DFT results

- H-terminated diamond (111) contacted by ScRe$_2$: r²SCAN interface energy per unit area 1.37 J m⁻²